B3LYP-D4/C-PCM predicts that the aqueous cleavage of the Sn-O bond of Sn(CH3)(OH)2-OSn(OH)2CH3 (a cluster model of a tin-oxo resist) by H2O2 (keeping its O-O bond) (3 further explicit waters, etchant at 1 mol/L, a path on which the metal first binds the new group) (remark: this method missed its lab check; the metal has fewer neighbors than in many solids, so may react far more easily than its film; the metal may hold too few waters; ωB97M-V's barriers on metals are below measured ones; forms with a further bridge, which can be much lower, were left out) has a Gibbs free energy increase at 25 °C between the two points that define the ωB97M-V barrier of 22.9 kJ mol⁻¹. r2SCAN meta-GGA predicts that an In atom (neighbours O at 2.01, 2.04, 2.12, 2.23 and 2.31 Å; nearest metal In at 3.27 Å; 2.28 Å from the defect) at an O vacancy (charge +1; the missing O was bonded to 3 In; nearest metals In at 2.0 Å, In at 2.1 Å, In at 2.3 Å, In at 3.3 Å and Ga at 3.6 Å) in amorphous In-Ga-Zn-O (In:Ga:Zn = 3:1:1) (remark: not checked against measurements; a learned potential made the glass; it may ionize in a larger cell; this method's Ga and In couplings were 30 to 70% too small in two measured radicals; the isotropic part lacks core polarization; this form is never the stable one in HSE06) has an isotropic hyperfine constant A_iso of ¹¹⁵In of 168 MHz, a smallest-magnitude principal value of the ¹¹⁵In hyperfine tensor of 164 MHz, a ¹¹⁵In A-tensor principal value (middle by absolute value) of 165 MHz and a strongest principal hyperfine coupling to the indium-115 nucleus of 177 MHz. transition-state theory on r2SCAN+rVV10 gives the reaction O-H* + MoCl5 → O-MoCl4* + HCl at a full inhibitor layer of (dimethylamino)trimethylsilane (bound by SiMe3(NMe2) + H* → SiC3H9* + C2H7N; 2.5 per nm²) on amorphous Si2N2O with 1.7 NH2, 3.4 OH and 3.4 NH per nm² (1.18 nm² cell, gas at 10 Pa) (remark: not checked against measurements; its edge-sharing tetrahedra may be unusually reactive; one patch of a glass that a learned potential made; the slab has a lower form; with estimated vibrations) a log10 of the net rate per site in s⁻¹ at 250 °C, ignoring competing reactions of -17.9, a log10 of the net rate per site in s⁻¹ at 400 °C, ignoring competing reactions of -14.0 and a log10 of the net rate per site in s⁻¹ at 550 °C, ignoring competing reactions of -11.5. r2SCAN-D4//ωB97X-D3(BJ) gives the gas-phase dissociative ionization e⁻ + SnCl4(SMe2) → SnCl4⁺ + Me2S + 2 e⁻ (remark: not checked against measurements) a 0 K thermochemical limit for the reaction of 11.56 eV. r2SCAN-D4//ωB97X-D3(BJ) predicts that the gas-phase dissociative ionization e⁻ + ScCl3(NHMe2) → ScCl3⁺ + HNMe2 + 2 e⁻ (remark: not checked against measurements) has a 0 K thermochemical limit for the reaction of 12.43 eV. HSE06 (partly with r2SCAN force constants) + T-matrix and Boltzmann transport gives interstitial H in zinc-blende GeSi [F-43m] (ordered model, charge -1, no free-carrier scattering) (remark: the same calculation in r2SCAN missed its lab check on dopants that give free carriers; from a small supercell, whose images affect the defect strongly; the real, disordered material conducts heat much less well) a defect density threshold for 10% suppression of κph at T = 300 K of 1.5e+19 per cm³ and a defect density threshold for 50% suppression of κph at T = 300 K of 2.2e+20 per cm³. harmonic transition-state theory on rev-vdW-DF2 predicts that AlClI(a) → AlI(a) + Cl(a) on RhAl(110)-Al/Rh (remark: this method missed its lab check on barriers; a pose with a barely broken bond is lower; a lower path, on which other bonds change too, may exist) has a log10 kf(200 °C) in s⁻¹ of 6.5, a log10 kf(300 °C) in s⁻¹ of 7.5 and a log10 kf(400 °C) in s⁻¹ of 8.2. r2SCAN on HSE06 geometries predicts that the Cᵢ-Al_Si associate in diamond cubic Si [Fd3̄m] (charge 0, spin 1/2, about C2v symmetry, nucleus: Si with 3 Si at 2.33 to 2.34 Å and 1 Al at 2.35 Å, 3.51 Å from the atom with the most spin, mean of 2 alike) (remark: the isotropic part lacks core polarization) has a ²⁹Si isotropic hyperfine coupling constant of -40.9 MHz and a silicon-29 dipolar hyperfine coupling constant (A∥ − A_iso)/2 of -4.92 MHz.